DFT results

formula  case  theory  remark  mean Z* of Dy [e]  mean Z* of Hf [e]  mean Z* of Zr [e]  mean Z* of O [e]
polar orthorhombic (Pca21) Hf0.5Zr0.5O2 with Dy on 18.8% of the cation sites and compensating vacancies on 4.69% of the O sites  stress-free, one quasi-random Hf13Zr13Dy6O61 cell  r2SCAN+rVV10  the polar phase is strongly distorted; a more distorted form of the stress-free polar phase is lower  3.97  5.15  5.23  -2.60